Compound & System & Functional & Remark & Result \\
\hline
bare TiN(100) & reaction [C9H15N2]* + Ru(tmm)(CO)3 → [C9H15N2]Ru(tmm)(CO)2* + CO (Ru(tmm)(CO)3 = tricarbonyl(trimethylenemethane)ruthenium) at a full inhibitor layer of 1,3-diisopropylimidazol-2-ylidene (bound by IiPr → C9H15N2* + ½ H2; 1.7 per nm²), less one molecule per cell,, 1.78 nm² cell & optB88-vdW//r2SCAN+rVV10 & not checked against measurements; a lower path may exist; from a constrained structure, not a true saddle; other bonds change too; the true top may be higher & E$_{TS}$ relative to the separated reactants 1.70 eV; energy barrier with respect to the adsorbed state 3.05 eV \\
pristine amorphous Al$_2$O$_3$ & reaction [C6H6N]* + Ru(tmm)(CO)3 → [C6H6N]Ru(tmm)(CO)2* + CO (Ru(tmm)(CO)3 = tricarbonyl(trimethylenemethane)ruthenium) at a full inhibitor layer of aniline (bound by aniline → C6H6N* + H*; 2.7 per nm²), less one molecule per cell,, supercell area of 1.11 nm² & ωB97M-V//r2SCAN+rVV10 & not checked against measurements; from a constrained structure, not a true saddle; one patch of a glass that a learned potential made & E$_{TS}$ relative to the separated reactants 1.61 eV; energy barrier with respect to the adsorbed state 2.63 eV \\
pristine Ru(0001) & reaction Hf(NMe2)4 → Hf(NMe2)3* + NMe2* (Hf(NMe2)4 = tetrakis(dimethylamido)hafnium) at a full inhibitor layer of benzenethiol (bound by PhSH → C6H5S* + ½ H2; 1.9 per nm²), supercell area of 1.57 nm² & rev-vdW-DF2//r2SCAN+rVV10 & not checked against measurements; an unconfirmed saddle; the inhibitors move aside, over an unknown barrier & E$_{TS}$ relative to the separated reactants 1.23 eV; energy barrier with respect to the adsorbed state 1.95 eV; shift of the transition-state energy by the inhibitor, inhibited less uninhibited surface, each at its best site 3.79 eV \\
amorphous SiO$_2$ with 4.1×10¹⁴ OH/cm² & reaction O-H* + CoCp(CO)2 → O-Co(CO)2* + CpH (CoCp(CO)2 = dicarbonyl(cyclopentadienyl)cobalt) at a full inhibitor layer of bis(dimethylamino)dimethylsilane (bound by SiMe2(NMe2)2 + H* → SiC4H12N* + C2H7N; 2.1 per nm²), supercell area of 1.45 nm² & r2SCAN+rVV10 & not checked against measurements; one patch of a glass that a learned potential made; the slab has a lower form & E$_{TS}$ relative to the separated reactants 1.62 eV; energy barrier with respect to the adsorbed state 2.28 eV; shift of the transition-state energy by the inhibitor, inhibited less uninhibited surface, each at its best site 0.51 eV; final-state energy with products adsorbed, relative to reactants at infinite separation 0.76 eV; net reaction energy with reactants and products at infinite separation 1.93 eV \\